We ran DFT (PBE) on Hf₃Nb₂N₅ (space group #166) (pressure: 3 GPa) and found that its density of electronic states g(E) within roughly 0.2 eV on either side of the Fermi level is 0.305 states/eV per atom.

We ran revTPSS on SnSiGe₂ (space group #160) (uniaxial [0001] strain of -1.6%) and found that its density of electronic states g(E) within roughly 0.2 eV on either side of the Fermi level is 0.046 states/eV per atom, its strain energy is 2.408 meV per atom and its longitudinal stress in uniaxial tension (+) or compression (−) is -1.947 GPa.

We ran DFT (LDA) on PdCoSi₄ (space group #166) and found that its density of electronic states g(E) within roughly 0.2 eV on either side of the Fermi level is 0.173 states/eV per atom.

When Fe (space group #225) is calculated with LDA (VWN) (remark: doubtful), the density of electronic states g(E) within roughly 0.2 eV on either side of the Fermi level is 1.640 states/eV per atom and the ⟨vF⟩ is 3.738 10⁵ m/s.

We ran rev-vdW-DF2 on VCoB₂ (space group #119) (pressure: 2.5 GPa) and found that its density of electronic states g(E) within roughly 0.2 eV on either side of the Fermi level is 0.490 states/eV per atom.

We ran DFT (LDA) on V₂CSi (space group #166) (remark: doubtful: the average over energy may be far from the value at the Fermi level itself, and can even change the other way) and found that its density of electronic states g(E) within roughly 0.2 eV on either side of the Fermi level is 0.987 states/eV per atom.

We ran WC on cubic BaPbO₃ (space group #221) (remark: doubtful) and found that its density of electronic states g(E) within roughly 0.2 eV on either side of the Fermi level is 0.117 states/eV per atom.

We ran DFT (r2SCAN) on PdWTe₄ (space group #164) and found that its density of electronic states g(E) within roughly 0.2 eV on either side of the Fermi level is 0.509 states/eV per atom.